First-principles data

- tetragonal Y$_2$FeO$_4$ (space group I4/mmm, tetragonal): r2SCAN theoretical bandgap 0.00 eV
- triclinic Li$_2$HAsS$_4$ (space group P1, triclinic): HSE06 theoretical bandgap 3.10 eV
- tetragonal LaNiO$_2$ (space group P4/mmm, tetragonal), uniaxial strain ∥ [001]: +1.6%: PBEsol theoretical bandgap 0.00 eV
- Sr2PtCu (space group P63/mmc), +3% biaxial strain in the (0001) plane, other dimensions held: HSE06 theoretical bandgap 0.00 eV
- monoclinic Si$_2$H$_2$Cl$_4$ (space group P2$_1$/c, monoclinic): HISS theoretical bandgap 6.40 eV
- CoGe2 (space group P42/mnm), +3% biaxial strain in the (001) plane, other dimensions held: r2SCAN+SOC theoretical bandgap 0.00 eV; vs measured: unstrained CoGe2 (phase not stated): band gap 0 eV (metallic, no gap)
- IrPTe (space group P21/c): mBEEF theoretical bandgap 0.91 eV
- Pu3Ge (space group P4mm): HSE06 theoretical bandgap 0.00 eV
- WCo5 (space group Cmmm): HISS (remark: doubtful: the cell isn't fully relaxed) theoretical bandgap 0.00 eV
- tetragonal Sr$_2$ZrPbO$_6$ (space group I4/m, tetragonal): HSE06 theoretical bandgap 3.85 eV
- rhombohedral BiAlCl$_6$ (space group R$\bar{3}$, rhombohedral): HSE06 theoretical bandgap 4.20 eV
- monoclinic VWGe$_4$ (space group C2/m, monoclinic), (100)-plane biaxial strain: -2.4%: vdW-DF2 theoretical bandgap 0.00 eV
- monoclinic ordered Mg$_{0.2}$Cd$_{0.4}$Zn$_{0.4}$O (space group Cc, monoclinic): HSE06 theoretical bandgap 1.95 eV
- monoclinic HgClI (space group P2$_1$/m, monoclinic), constrained to the CdClI lattice: HSE06 theoretical bandgap 2.27 eV
- cubic BeCu$_3$Te$_4$ (space group P$\bar{4}$3m, cubic): N12 theoretical bandgap 0.00 eV
- orthorhombic Rb$_2$UO$_4$ (space group Cmmm, orthorhombic): HSE06 theoretical bandgap 3.95 eV
- monoclinic MnNb$_2$Se$_6$ (space group C2/m, monoclinic): HSE06 (remark: not the ground state) theoretical bandgap 0.00 eV
- tetragonal MgCuZn$_2$Se$_4$ (space group I$\bar{4}$2m, tetragonal), uniaxial strain ∥ [100]: +1%: PBEsol+DMFT theoretical bandgap 0.00 eV
- PbCd3SeTe3 (space group Pmm2), -0.5% biaxial strain in the (001) plane: HSE06 theoretical bandgap 1.70 eV
- trigonal Cs$_6$OS$_2$ (space group P$\bar{3}$m1, trigonal), P = 0.5 GPa: PBEsol theoretical bandgap 2.20 eV
- tetragonal Sr$_3$Lu$_2$O$_5$Te (space group P4/mmm, tetragonal): HSE06 theoretical bandgap 3.06 eV
- W4MoN5 (space group P-6m2), -1.5% biaxial strain in the (11-20) plane, other dimensions held: PBEsol theoretical bandgap 0.00 eV
- rhombohedral In$_4$AlN$_4$Sb (space group R3m, rhombohedral), (0001)-plane biaxial strain: +2%: r2SCAN theoretical bandgap 0.00 eV
- triclinic Ag$_3$Te$_6$BrCl$_2$ (space group P1, triclinic): MN12-SX theoretical bandgap 0.00 eV
- triclinic Ag$_2$HgSnS$_2$Se$_2$ (space group P1, triclinic), P1 ordering, 67% unlike pairs: HSE06 theoretical bandgap 0.61 eV
- HfTiZr4In4 (space group P4/m): rVV10 theoretical bandgap 0.00 eV
- InMnGaCl6 (space group P312): PBEsol (remark: doubtful) theoretical bandgap 1.25 eV
- monoclinic ordered Cd$_{0.6}$Zn$_{0.4}$Se$_{0.6}$Te$_{0.4}$ (space group Cm, monoclinic): TASK theoretical bandgap 1.73 eV
- stannite Ag$_2$ZnSnS$_4$, P = 3 GPa: r2SCAN0 theoretical bandgap 2.39 eV
- triclinic ordered In$_{0.5}$Ga$_{0.5}$BAs$_2$ (space group P1, triclinic), (001)-plane biaxial strain: +1.5%: r2SCAN50 theoretical bandgap 2.78 eV
- orthorhombic ordered Cs$_{0.5}$K$_{0.25}$Rb$_{0.25}$Mg$_{0.5}$Cd$_{0.5}$Sb (space group Fmm2, orthorhombic): LAK theoretical bandgap 0.63 eV
- trigonal Ga$_4$NP$_3$ (space group P3m1, trigonal): sX-LDA theoretical bandgap 0.00 eV